First-principles data

crystal; symmetry; case; theory; remark; result; measured
yttrium indium gallium nitride YInGa₂N₄; #47; external pressure of 15 GPa; PW91; doubtful; average DOS within approximately ±0.2 eV of the Fermi level 0.096 states/eV per atom; -
MnTe; P63/mmc; -; revPBE; doubtful; average DOS within approximately ±0.2 eV of the Fermi level 0.278 states/eV per atom; -
Fe2CoNi2; R-3m; +0.75% biaxial strain in the (0001) plane; DFT (PBEsol); -; "average DOS within approximately ±0.2 eV of the Fermi level 1.128 states/eV per atom; spin polarization P close to the Fermi level -58.79 %; maximum local spin moment 2.417 Bohr magnetons; E(ε) − E(0) 1.499 meV atom⁻¹; average in-plane normal stress (+ tensile, − compressive) 3.329 GPa"; -
niobium tantalum silicide NbTaSi₂; #123; at the lattice parameters of HfTaSi₂; r2SCAN meta-GGA; -; "average DOS within approximately ±0.2 eV of the Fermi level 0.620 states/eV per atom; mean Fermi velocity ⟨vF⟩ 5.726 10⁵ m/s; shear modulus (VRH average) 66.41 GPa; Young's modulus (Voigt–Reuss–Hill average) 170.2 GPa; C11 212.4 GPa; C12 132.4 GPa"; -
manganese sulfide Mn₂S₃; #167; -; DFT (PBEsol); -; "average DOS within approximately ±0.2 eV of the Fermi level 0.559 states/eV per atom; maximum local spin moment 2.067 Bohr magnetons"; -
La₃Tl intermetallic; #221; -; rev-vdW-DF2; -; "average DOS within approximately ±0.2 eV of the Fermi level 1.315 states/eV per atom; mean Fermi velocity ⟨vF⟩ 3.000 10⁵ m/s"; -
Pt3NiGeSi3; Pm; +1.5% shear strain between [001] and [010]; DFT (PBE); -; average DOS within approximately ±0.2 eV of the Fermi level 0.282 states/eV per atom; -
Pd2Ni2GeSi3; Pm; +1.5% shear strain between [010] and [100]; DFT (PBE); -; "average DOS within approximately ±0.2 eV of the Fermi level 0.298 states/eV per atom; E(ε) − E(0) 0.877 meV atom⁻¹; shear stress σs 1.332 GPa"; -
B2 WMo; -; -; DFT (PBE); -; "average DOS within approximately ±0.2 eV of the Fermi level 0.548 states/eV per atom; mean Fermi velocity ⟨vF⟩ 6.086 10⁵ m/s"; -
hafnium cobalt platinum silicide HfCoPt₂Si₄; #6; -; DFT (PBEsol); -; average DOS within approximately ±0.2 eV of the Fermi level 0.428 states/eV per atom; -
Si7C; P-43m; -; rev-vdW-DF2; doubtful; average DOS within approximately ±0.2 eV of the Fermi level 0.046 states/eV per atom; -
LiAu3; I4/mmm; -; DFT-LDA; -; "average DOS within approximately ±0.2 eV of the Fermi level 0.227 states/eV per atom; mean Fermi velocity ⟨vF⟩ 10.96 10⁵ m/s"; -
hafnium tantalum molybdenum carbide HfTa₂MoC₄; #25; -; DFT-LDA; -; average DOS within approximately ±0.2 eV of the Fermi level 0.356 states/eV per atom; -
W₃Mo₄ intermetallic; #69; -; DFT (PBE); -; average DOS within approximately ±0.2 eV of the Fermi level 0.570 states/eV per atom; -
PbZn2PSb; P4mm; on the lattice of PbZn2PAs; DFT (PBE); doubtful; average DOS within approximately ±0.2 eV of the Fermi level 0.215 states/eV per atom; -
MgAgAuSn intermetallic; #216; -; DFT (PBEsol); -; average DOS within approximately ±0.2 eV of the Fermi level 0.304 states/eV per atom; -
hafnium zirconium nitride Hf₃ZrN₄; #12; uniaxial [010] strain of +3%, laterally clamped; r2SCAN meta-GGA; -; "average DOS within approximately ±0.2 eV of the Fermi level 0.316 states/eV per atom; E(ε) − E(0) 14.66 meV atom⁻¹; uniaxial stress (tension positive) 13.34 GPa"; -
titanium platinum silicide TiPtSi₄; #38; -; DFT (PBE); -; average DOS within approximately ±0.2 eV of the Fermi level 0.515 states/eV per atom; -
TiTaRuAl intermetallic; #47; -; r2SCAN meta-GGA; -; "average DOS within approximately ±0.2 eV of the Fermi level 0.804 states/eV per atom; mean Fermi velocity ⟨vF⟩ 4.012 10⁵ m/s"; -
B2 CoAl; #221; -; DFT (PBEsol); -; "average DOS within approximately ±0.2 eV of the Fermi level 0.417 states/eV per atom; mean Fermi velocity ⟨vF⟩ 3.268 10⁵ m/s; shear modulus (VRH average) 118.6 GPa; Young's modulus (Voigt–Reuss–Hill average) 295.6 GPa; C11 303.2 GPa; C12 139.5 GPa"; Young's modulus 294 GPa (B2)
Cd₂Bi intermetallic; #227; -; DFT (PBEsol); -; average DOS within approximately ±0.2 eV of the Fermi level 0.472 states/eV per atom; -
TiNiSi2; P4/mmm; -; rSCAN; -; "average DOS within approximately ±0.2 eV of the Fermi level 0.449 states/eV per atom; mean Fermi velocity ⟨vF⟩ 4.420 10⁵ m/s"; -
Ni₃In₂S₂ shandite; -; -; DFT (PBEsol); -; average DOS within approximately ±0.2 eV of the Fermi level 0.467 states/eV per atom; -
HfTiN2; P-6m2; -3% biaxial strain in the (10-10) plane; DFT (PBE); -; "average DOS within approximately ±0.2 eV of the Fermi level 0.654 states/eV per atom; spin polarization P close to the Fermi level 11.19 %; maximum local spin moment 0.254 Bohr magnetons"; -